First-principles data

compound & space group & case & functional & mean outward shift of the defect site's first shell of neighbours [Å] & largest shift of a host atom [Å] \\
\hline
trigonal ordered In0.25Ga0.625Al0.125P & P3m1 & Va_P⁰ center (site 6 of 8), 48-atom simulation cell & r2SCAN & -0.216 & 0.789 \\
monoclinic Ir3Cu & C2/m & Va_Ir⁰ center (next to 4 Cu and 8 Ir), 36-atom simulation cell & r2SCAN & -0.031 & 0.067 \\